First-principles data

Crystal; Space group; Theory; Result
Mg8CuAg7Sb8; C2, monoclinic; HSE; calculated bandgap energy 0.23 eV
RhTiSbO6; P42nm; r²SCAN+U; formation energy from the elements -2.03 eV per atom